Computed values

compound & symmetry & system & theory & remark & electron affinity χ [eV] \\
\hline
monoclinic ZnHgSe$_2$(010) surface & Cm & t$_{film}$ = 6.2 Å & r2SCAN+rVV10 & - & 4.27 \\
monoclinic sodium hexafluoroscandate(001) surface & - & t$_{film}$ = 4.1 Å & PBEsol & - & 1.24 \\
CuLa$_3$O$_6$ & - & slab model of the (110) surface, ≈10-Å-thick layer with the outermost O substituted by Se, indices in the ordered crystal's lattice basis & r2SCAN & - & 5.32 \\
rhombohedral strontium dithionate (SrS$_2$O$_6$) & R3 & nanosheet, 2 ML & PBEsol & - & 2.41 \\
monoclinic MgNaRbO$_2$(001) surface & C2/c & t$_{film}$ = 9.3 Å & r2SCAN+D3(BJ) & - & 1.46 \\
In2SeS & Pmn21 & sheet, 1 layer & HISS & - & 4.11 \\
tetragonal Cd$_3$Mg$_2$Te$_5$(100) surface & I$\bar{4}$m2 & t$_{film}$ = 6.9 Å & HSE06 & - & 3.35 \\
tetragonal strontium lanthanum gallate (SrLaGaO$_4$) & I4mm & (100) surface, t$_{film}$ = 7.7 Å & PBEsol & - & 1.77 \\
monoclinic lanthanum orthoantimonate (LaSbO$_4$) & C2/c & (001) surface, t$_{film}$ = 4.1 Å & r2SCAN & - & 2.89 \\
monoclinic AlGa$_2$AsSe$_3$(010) surface & Cm & t$_{film}$ = 9.7 Å & HSE06 & doubtful: the cell's symmetry or starting geometry may have kept it from a lower structure & 3.89 \\
orthorhombic SnCaBa(001) surface & Pnma & t$_{film}$ = 19.1 Å & r2SCAN & - & 1.83 \\
orthorhombic gallium orthoniobate (GaNbO$_4$) & Pnc2 & (010) surface, t$_{film}$ = 4.7 Å & optPBE-vdW & - & 5.29 \\
ZrSnSSe3 & Pmn21 & sheet, 1 layer & r2SCAN+D3(BJ) & doubtful & 6.08 \\
hexagonal PdLaAs(11$\bar{2}$0) surface & P6$_3$/mmc & t$_{film}$ = 8.7 Å & r2SCAN & - & 3.21 \\
trigonal AgLuTe$_2$(10$\bar{1}$0) surface & P$\bar{3}$m1 & t$_{film}$ = 11.1 Å & r2SCAN & - & 4.20 \\
hexagonal CdBaOPo(11$\bar{2}$0) surface & P6$_3$mc & t$_{film}$ = 11.1 Å & r2SCAN & - & 2.71 \\
MgCd4SeTe4 & Cm & (010) surface, 9.1 Å film & TM & - & 3.75 \\
Sn$_2$SrSe$_3$ & - & slab model of the (010) surface, thickness t ≈ 11 Å (ordered-cell indices) & HSE12 & - & 3.32 \\
orthorhombic Hg$_2$SeTe(110) surface & Pmn2$_1$ & t$_{film}$ = 8.0 Å & r2SCAN & - & 4.22 \\
orthorhombic LuSeO$_3$Cl(010) surface & Pnma & t$_{film}$ = 10.2 Å & HISS & - & 2.23 \\
monoclinic InYI$_6$ & C2 & nanosheet, 3 ML & HSE06+D3 & - & 4.44 \\
YScAl2N4 & R3m & (11-20) surface, 7.8 Å film & HISS & - & 1.79 \\
orthorhombic HgCd$_2$S$_2$Se(100) surface & Cmc2$_1$ & t$_{film}$ = 18.9 Å & HSE06 & - & 4.48 \\
monoclinic MoCaBa$_2$O$_6$(010) surface & C2/m & t$_{film}$ = 11.7 Å & HSE06 & - & 2.47 \\